Simulation summary

We ran r2SCAN on YbNiGa [Pnma, #62] (remark: doubtful) and found that its near-Fermi-level density of states (DOS, window half-width ≈ 0.4 eV) is 3.461 states/eV per atom. We ran HSE06 on Zr substituting for Y (site 1 of 2) in Y6PAs5 [C2/m] (1 in 18) (remark: doubtful) and found that its near-Fermi-level density of states (DOS, window half-width ≈ 0.4 eV) is 0.108 states/eV per atom.